Computed values

WVN2 (P-3m1), (10-10) surface, 4.9 Å film by WC (remark: doubtful: it includes the strain energy of another functional's geometry) => surface energy 2.5 J/m²